Formula	Case	Theory	Remark	Result
C on Si's site near the interface of SiO2 on Si3N4	1.8 Å into the amorphous SiO2 from interface 2, at a site bonded to 1 N + 3 O	HSE06	one site in one model; its depth differs with its charge	net spin moment (charge state -2) 0.00 μB; length of the C atom's shortest bond, to N (charge state -2) 1.150 Å; intrinsic atomic orbital (IAO) charge of the C atom (charge state -2) -0.14 e
N_O defect near the interface between amorphous Al2O3 and the amorphous InGaZnO4 beneath it	0.4 Å into the amorphous Al2O3 from interface 2, at a site bonded to 2 Al + 2 In	HSE06	one site in one model	net spin moment (charge state +4) 1 μB; length of the N atom's shortest bond, to O (charge state +4) 1.280 Å; intrinsic atomic orbital (IAO) charge of the N atom (charge state +4) 0.12 e; largest Hirshfeld spin of one atom, on N (charge state +4) 0.51 μB
As on Ga's site with added H near the interface of Al2O3 on cation-terminated In0.5Ga0.5As(001)	0.6 Å into the In0.5Ga0.5As from interface 1, the upper cation-terminated (001) face of In0.5Ga0.5As against Al2O3	HSE06	one site in one model	net spin moment (charge state -1) 0.00 μB
near-interface N dangling-bond defect (N bonded to two Si) with additional F in Si3N4/Si(001)	4.1 Å into the amorphous Si3N4 from interface 2	HSE06	one site in one model	net spin moment (charge state 0) 0.00 μB; length of the F atom's shortest bond, to N (charge state 0) 1.413 Å; intrinsic atomic orbital (IAO) charge of the F atom (charge state 0) -0.21 e
C_i near the Al2O3/4H-SiC(0001) interface	0.7 Å into the amorphous Al2O3 from interface 1, the Si face, (0001), of 4H-SiC against Al2O3, bonded to 1 C + 3 Si at charge +2, bonded to 4 Si at charge -2	HSE06	one site in one model; the defect moves or rebonds away from this site	net spin moment (charge state -1) 1 μB; length of the C atom's shortest bond, to Si (charge state -1) 1.873 Å; intrinsic atomic orbital (IAO) charge of the C atom (charge state -1) -1.10 e; largest Hirshfeld spin of one atom, on C (charge state -1) 0.47 μB
Ga_As near the pseudomorphic In0.5Ga0.5As/InP(001) heterointerface	1.0 Å into the In0.5Ga0.5As from interface 1, at a site bonded to 1 Ga + 3 In	HSE06	one site in one model	net spin moment (charge state -2) 0.00 μB; length of the Ga atom's shortest bond, to Ga (charge state -2) 2.383 Å; intrinsic atomic orbital (IAO) charge of the Ga atom (charge state -2) -0.52 e
interstitial hydrogen near the HfSiO4/Si(001) heterointerface	0.1 Å into the Si from interface 1, the upper (001) face of Si against HfSiO4, bonded to 1 O at charge +1, bonded to 1 Si at charge -1	HSE06	one site in one model; its depth differs with its charge	net spin moment (charge state -1) 0.00 μB; length of the H atom's shortest bond, to Si (charge state -1) 1.631 Å; intrinsic atomic orbital (IAO) charge of the H atom (charge state -1) -0.23 e
C_i near the SiO2/4H-SiC(1-100) interface	2.4 Å into the 4H-SiC from interface 1, bonded to 1 C + 2 Si at charge +2, bonded to 1 C + 3 Si at charge -2	HSE06	one site in one model; its depth differs with its charge	net spin moment (charge state +1) 1 μB; length of the C atom's shortest bond, to C (charge state +1) 1.309 Å; intrinsic atomic orbital (IAO) charge of the C atom (charge state +1) -0.45 e; largest Hirshfeld spin of one atom, on C (charge state +1) 0.30 μB
near-interfacial V_O in an amorphous La2O3/SiO2 bilayer, both layers amorphous	3.3 Å into the amorphous SiO2 from interface 1, at a site bonded to 2 Si	HSE06	one site in one model	net spin moment (charge state -1) 1 μB; shortest distance across the vacancy, Si-Si (charge state -1) 2.45 Å; largest Hirshfeld spin of one atom, on Si (charge state -1) 0.52 μB
an N dangling bond (backed by three Ga) with Se in place of the N near the interface of SiO2 on the polar faces of Al0.25Ga0.75N	1.1 Å into the Al0.25Ga0.75N from interface 2, the N face, (000-1), of Al0.25Ga0.75N against SiO2	HSE06	one site in one model; the defect moves or rebonds away from this site	net spin moment (charge state +1) 1 μB; length of the Se atom's shortest bond, to O (charge state +1) 2.165 Å; intrinsic atomic orbital (IAO) charge of the Se atom (charge state +1) 0.20 e; largest Hirshfeld spin of one atom, on O (charge state +1) 0.46 μB
H interstitial (H_i) near the interface, o-Hf0.5Zr0.5O2(100) on a-Al2O3	0.1 Å into the amorphous Al2O3 from interface 1, bonded to 1 O at charge +1, bonded to 2 Al at charge -1	HSE06	one site in one model	net spin moment (charge state +1) 0.00 μB; length of the H atom's shortest bond, to O (charge state +1) 0.981 Å; intrinsic atomic orbital (IAO) charge of the H atom (charge state +1) 0.38 e
Si2N2O on (001)-oriented Si	Si dangling bond (backed by three Si, a centre of the Pb family) with P in place of the Si near the interface, 0.9 Å into the Si from interface 1	HSE06	one site in one model	net spin moment (charge state 0) 0.00 μB; length of the P atom's shortest bond, to Si (charge state 0) 2.289 Å; intrinsic atomic orbital (IAO) charge of the P atom (charge state 0) -0.28 e
O-decorated V_S near the interface between amorphous Al2O3 and monolayer MoS2	1.5 Å into the monolayer MoS2 from interface 1	HSE06+D3(BJ)	one site in one model	net spin moment (charge state 0) 0.00 μB; length of the O atom's shortest bond, to Mo (charge state 0) 2.044 Å; intrinsic atomic orbital (IAO) charge of the O atom (charge state 0) -0.68 e
interstitial O near the interface of amorphous HfO2 on amorphous Al2O3	0.3 Å into the amorphous Al2O3 from interface 2, bonded to 2 Al + 1 Hf at charge 0, bonded to 2 Al + 1 Hf at charge -2	HSE06	one site in one model	net spin moment (charge state 0) 0.00 μB; length of the O atom's shortest bond, to Al (charge state 0) 1.818 Å; intrinsic atomic orbital (IAO) charge of the O atom (charge state 0) -0.81 e
nitrogen on the oxygen site with added hydrogen near the interface of a-SiO2 on a-InGaZnO4	1.3 Å into the amorphous InGaZnO4 from interface 1	HSE06	one site in one model; the passivant doesn't stay bonded at the defect; its depth differs with its charge	net spin moment (charge state +2) 0.00 μB
interstitial H near the interface of amorphous Al2O3 on ZnO(11-20)	2.7 Å into the amorphous Al2O3 from interface 1, bonded to 1 O at charge +1, bonded to 2 Al at charge -1	HSE06	one site in one model	net spin moment (charge state -1) 0.00 μB; length of the H atom's shortest bond, to Al (charge state -1) 1.653 Å; intrinsic atomic orbital (IAO) charge of the H atom (charge state -1) -0.26 e